Computed values

Task: estimate the BEEF-vdW result for orthorhombic scandium sulfide (Sc₃S₄) (Cmmm, #65).
Answer: enthalpy of formation -2.01 eV/atom

Task: estimate the SevenNet-l3i5 (machine-learned potential) result for AuAsSe (Pca21) (remark: doubtful: it includes the strain energy of another functional's geometry).
Answer: enthalpy of formation -0.03 eV/atom

Task: estimate the r2SCAN+rVV10 result for monoclinic hafnium zirconium tin sulfide (Hf₂ZrSnS₈) (C2/m, #12).
Answer: enthalpy of formation -1.50 eV/atom

Q: What does r2SCAN give for Pd4Co3NiGe4 (I-42m)?
A: The enthalpy of formation is -0.29 eV/atom.

Q: What does rev-vdW-DF2 give for monoclinic SiO₂ (P2₁/c, #14) (remark: doubtful: it includes the strain energy of another functional's geometry)?
A: The enthalpy of formation is -2.92 eV/atom.
In experiments on SiO2 (quartz α), the formation enthalpy is -910.9 kJ/mol, or -3.1468 eV/atom.

Q: What does LDA give for Pt4Sn3GeSe4 (P1) (remark: doubtful: it includes the strain energy of another functional's geometry)?
A: The enthalpy of formation is -0.55 eV/atom.

Q: What does LDA give for Nb3W6TaMo2 (Immm) (remark: doubtful: it includes the strain energy of another functional's geometry)?
A: The enthalpy of formation is -0.07 eV/atom.

Task: estimate the r2SCAN+SOC result for Y4BSe3 (Cmmm).
Answer: enthalpy of formation -1.72 eV/atom

Q: What does r2SCAN give for tetragonal Fe₇Co₅PdNi intermetallic (P4mm, #99)?
A: The enthalpy of formation is -0.16 eV/atom.

Q: What does SCAN+rVV10 give for monoclinic platinum tantalum sulfide (PtTa₂S₆) (C2/m, #12) (remark: doubtful: it includes the strain energy of another functional's geometry)?
A: The enthalpy of formation is -1.01 eV/atom.

Q: What does PBEsol give for monoclinic yttrium ruthenium germanide (Y₃Ru₂Ge₄) (C2/m, #12)?
A: The enthalpy of formation is -0.81 eV/atom.

Task: estimate the PET-OMAD-S (machine-learned potential) result for tetragonal AlIn₂PAs₂ (I4̄m2, #119).
Answer: enthalpy of formation -0.27 eV/atom

Task: estimate the r2SCAN result for Sc3SbSe2 (C2/c).
Answer: enthalpy of formation -1.58 eV/atom

Task: estimate the r2SCAN result for monoclinic Hg₃SSe₂ (Cc, #9).
Answer: enthalpy of formation -0.24 eV/atom

Task: estimate the PET-OMat-S (machine-learned potential) result for SrZnIn2Sn (I4mm).
Answer: enthalpy of formation -0.33 eV/atom

Task: estimate the PET-OMat-S (machine-learned potential) result for monoclinic Rh₂Pt₄In₅Sn₃ intermetallic (Pm, #6).
Answer: enthalpy of formation -0.41 eV/atom

Q: What does r2SCAN+D3(BJ) give for monoclinic WTa₂TeS₅ (Cm, #8)?
A: The enthalpy of formation is -0.96 eV/atom.

Q: What does PBEsol give for hexagonal Ti₃Pt₂NiAl₃ intermetallic (P6̄2m, #189)?
A: The enthalpy of formation is -0.81 eV/atom.

Q: What does HSE06 give for La3BiS2 (P-3m1) (remark: doubtful: it includes the strain energy of another functional's geometry)?
A: The enthalpy of formation is -1.95 eV/atom.

Task: estimate the PET-MAD-S 1.6 (machine-learned potential) result for tetragonal RhPdBi₄ intermetallic (P4/mmm, #123).
Answer: enthalpy of formation -0.19 eV/atom

Task: estimate the vdW-DF3-opt1 result for TiSi3C4 (P3m1).
Answer: enthalpy of formation -0.24 eV/atom

Q: What does r2SCAN give for beta-WB (Cmcm, #63)?
A: The enthalpy of formation is -0.36 eV/atom.
Measurements on WB (I41/amd) find a formation enthalpy of -17 kcal/mol (298 K).

Task: estimate the vdW-DF2 result for orthorhombic Hg₂Cd₃S₄Te (Imm2, #44) (remark: doubtful: it includes the strain energy of another functional's geometry).
Answer: enthalpy of formation -0.35 eV/atom

Q: What does HSE06 give for tetragonal ordered NbW₀.₈Mo₀.₂ (P4/mmm, #123) (remark: doubtful: it includes the strain energy of another functional's geometry)?
A: The enthalpy of formation is -0.05 eV/atom.

Task: estimate the PBEsol+D3(BJ) result for a 2D sheet of rhombohedral Li₂TeI₆ (R3̄, #148) (1 layer thick) (remark: doubtful: it includes the strain energy of another functional's geometry).
Answer: enthalpy of formation -0.91 eV/atom

Q: What does r2SCAN give for hexagonal scandium palladium silicide (Sc₆PdSi₂) (P6̄2m, #189)?
A: The enthalpy of formation is -0.62 eV/atom.

Task: estimate the PBEsol result for monoclinic SrH₂PbO₂Br₂ (Cm, #8).
Answer: enthalpy of formation -1.63 eV/atom

Task: estimate the MACE-MPA-0 (machine-learned potential) result for tetragonal Nb₂Sn intermetallic (I4/mmm, #139).
Answer: enthalpy of formation -0.14 eV/atom

Q: What does LDA give for orthorhombic CdMg₂S₂Se (Cmc2₁, #36) (remark: doubtful: it includes the strain energy of another functional's geometry)?
A: The enthalpy of formation is -1.16 eV/atom.

Task: estimate the OFR2 result for tetragonal zirconium nickel silicide (ZrNi₂Si₂) (P4/nmm, #129) (remark: doubtful: it includes the strain energy of another functional's geometry).
Answer: enthalpy of formation -0.81 eV/atom

Q: What does PBEsol give for orthorhombic MoRuAl₄ intermetallic (Cmmm, #65)?
A: The enthalpy of formation is -0.34 eV/atom.

Q: What does PBEsol give for cubic SnPo (F4̄3m, #216)?
A: The enthalpy of formation is 0.15 eV/atom.